An In-for-Si substitution (InSi) in SiSb₄Te₇ (P3̄m1, No. 164) (1/4 substitution) was studied in DFT-HSE06, where its calculated HOMO-LUMO energy gap ΔE_HL equals 0.000 eV.
A Cd-for-In substitution (CdIn) (site 2 of 2) in TlIn₄I₅ (C2/m, No. 12) (1/12 substitution) was studied in DD-r²SCANH, where its calculated HOMO-LUMO energy gap ΔE_HL equals 1.172 eV, its total magnetic moment per cell equals 1 μB and its max. atomic spin moment m_s equals 0.498 μB.
Nb substituting for Si in diamond cubic Si (Fd-3m) (1 in 32) was studied in DFT-r2SCAN, where its calculated HOMO-LUMO energy gap ΔE_HL equals 0.000 eV.
Within DFT-r2SCAN, a S-for-O substitution (SO) in LuScO₂ (R3̄m, No. 166) (3.12% S-doped) (remark: doubtful) is found to have a calculated HOMO-LUMO energy gap ΔE_HL of 0.000 eV.
Within AM05, an Ir-for-Ti substitution (IrTi) in ilmenite-type ZnTiO₃ (1/8 substitution) is found to have a calculated HOMO-LUMO energy gap ΔE_HL of 0.000 eV.
Within DFT-HSE06, Y₂BiSbO₈ (Cmmm, No. 65) is found to have a calculated HOMO-LUMO energy gap ΔE_HL of 1.903 eV.
Within r²SCAN+SOC, an I-for-Te substitution (ITe) (site 3 of 4) in HgZn₂SeTe₂ (Cm, No. 8) (12.5% I-doped) is found to have a calculated HOMO-LUMO energy gap ΔE_HL of 0.000 eV.
Within DFT-HSE06, a neutral In vacancy (4-fold site) in MgCdIn4O8 (R3m) (28-atom cell) is found to have a calculated HOMO-LUMO energy gap ΔE_HL of 0.000 eV, a total magnetic moment per cell of 3 μB and a max. atomic spin moment m_s of 0.612 μB.
Cu₂CdSnSe₃Te (P1, No. 1) was studied in vdW-DF2, where its calculated HOMO-LUMO energy gap ΔE_HL equals 0.000 eV.
Within SCAN+rVV10, a Br-for-Se substitution (BrSe) (site 3 of 4) in ordered InTe₀.₃₇₅Se₀.₅S₀.₁₂₅ (P3m1, No. 156) (1/12 substitution) (remark: doubtful: the moment doesn't fit the electron count, so bands are partly filled on this k-mesh) is found to have a calculated HOMO-LUMO energy gap ΔE_HL of 0.000 eV.
Within DFT-HSE06, Al substituting for Si in Hg4SiSe6 (Cc) (1 in 4) (remark: doubtful: a missing or small moment may come from starting with too little spin, or none) is found to have a calculated HOMO-LUMO energy gap ΔE_HL of 0.000 eV.
A Sn-for-In substitution (SnIn) (next to 3 P and 1 Sb) in ordered In₀.₇₅Ga₀.₂₅P₀.₅Sb₀.₅ (P3m1, No. 156) (8.33% Sn-doped) was studied in DFT-HSE06, where its calculated HOMO-LUMO energy gap ΔE_HL equals 0.000 eV.
A Sb-for-Ru substitution (SbRu) (site 2 of 3) in Ca₂Ru₃O₈ (P1, No. 1) (1/6 substitution) was studied in DFT-r2SCAN, where its calculated HOMO-LUMO energy gap ΔE_HL equals 0.135 eV.
Within DFT (LDA), As substituting for Te (site 4 of 4) in Pb4SnSTe4 (Cm) (1 in 12) is found to have a calculated HOMO-LUMO energy gap ΔE_HL of 0.000 eV.
Within DFT (LDA), a neutral S-on-Mo antisite (SMo) (site 1 of 4) in ordered MoS₀.₅Te₁.₅ (Pmm2, No. 25) (supercell size: 24 atoms) is found to have a calculated HOMO-LUMO energy gap ΔE_HL of 0.000 eV.
CaCr₂O₆ (C2/m, No. 12) was studied in PBEsol+U, where its calculated HOMO-LUMO energy gap ΔE_HL equals 0.618 eV.
An O-for-F substitution (OF) (next to 1 Co and 2 Mg) in MgCoF₄ (Cmmm, No. 65) (biaxial ε_∥ = +1% on (001) ≡ {001}_tet, 6.25% O) was studied in DFT-HSE06, where its calculated HOMO-LUMO energy gap ΔE_HL equals 2.522 eV and its total magnetic moment per cell equals 13 μB.
Within DFT-HSE06, a Cl-for-Se substitution (ClSe) in Hg₃SSe₂ (Cmc2₁, No. 36) (25% Cl-doped) is found to have a calculated HOMO-LUMO energy gap ΔE_HL of 0.000 eV.
Within MS1, Nb substituting for Cu in delafossite YCuO2 (R-3m) (25% Nb) (remark: doubtful: the cells may differ in a second way, such as a distortion that only some of them made, so their differences needn't come from the stated change) is found to have a calculated HOMO-LUMO energy gap ΔE_HL of 0.000 eV.
A neutral missing As atom (VAs) (site 2 of 5) in Ga₆As₅Sb (P3m1, No. 156) (supercell size: 36 atoms) was studied in DFT-HSE06 (remark: doubtful: the moment doesn't fit the electron count, so bands are partly filled on this k-mesh), where its calculated HOMO-LUMO energy gap ΔE_HL equals 0.000 eV, its total magnetic moment per cell equals 2 μB and its max. atomic spin moment m_s equals 0.175 μB.
Within vdW-DF3-opt1, a C-for-N substitution (CN) (site 4 of 8) in Y₃Sc₅N₈ (Cm, No. 8) (1/16 substitution) is found to have a calculated HOMO-LUMO energy gap ΔE_HL of 0.000 eV.
A neutral missing As atom (VAs) (site 2 of 2) in ordered InAs₀.₅Sb₀.₅ (P1, No. 1) (supercell size: 32 atoms) was studied in DFT-HSE06, where its calculated HOMO-LUMO energy gap ΔE_HL equals 0.000 eV.
An As-for-Sb substitution (AsSb) (site 1 of 3) in SbTe (P3̄m1, No. 164) (1/24 substitution) was studied in optB88-vdW, where its calculated HOMO-LUMO energy gap ΔE_HL equals 0.048 eV.
Within Hartree-Fock, a neutral P-on-Ga antisite (PGa) (site 2 of 5) in InGa₅P₅As (Cm, No. 8) (supercell size: 36 atoms) is found to have a calculated HOMO-LUMO energy gap ΔE_HL of 4.158 eV.
Within DFT-HSE06, Ba₉LaAu₄Bi₂ (P1, No. 1) (dopants close together) is found to have a calculated HOMO-LUMO energy gap ΔE_HL of 0.000 eV.
A neutral missing Si atom (VSi) (site 2 of 9) in ordered Sn₀.₁₂₅Ge₀.₃₁₂₅Si₀.₅₆₂₅ (P1, No. 1) (supercell size: 32 atoms) was studied in DFT-PBEsol, where its calculated HOMO-LUMO energy gap ΔE_HL equals 0.000 eV.
Sc₃ZnN (Imma, No. 74) was studied in DFT-HSE06, where its calculated HOMO-LUMO energy gap ΔE_HL equals 0.000 eV.
A neutral missing Ba atom (VBa) in monoclinic Ba₂CoSi₂O₇ (supercell size: 24 atoms) was studied in DFT-r2SCAN, where its calculated HOMO-LUMO energy gap ΔE_HL equals 0.784 eV.
Within DFT-HSE06, ordered Sn₀.₃₇₅Ge₀.₂₅Si₀.₃₇₅ (Pmm2, No. 25) is found to have a calculated HOMO-LUMO energy gap ΔE_HL of 0.099 eV.
zircon-type HoVO₄ was studied in r²SCAN0, where its calculated HOMO-LUMO energy gap ΔE_HL equals 5.459 eV and its max. atomic spin moment m_s equals 3.975 μB.
Within PBE0, a Mn-for-Rh substitution (MnRh) in RhTeBr (P3m1, No. 156) (1/9 substitution) is found to have a calculated HOMO-LUMO energy gap ΔE_HL of 0.000 eV, a total magnetic moment per cell of 4 μB and a max. atomic spin moment m_s of 4.366 μB.
Within DFT-r2SCAN, a neutral Hg interstitial in Cu2HgSiSe4 (I-42m) (32-atom cell) is found to have a calculated HOMO-LUMO energy gap ΔE_HL of 0.000 eV.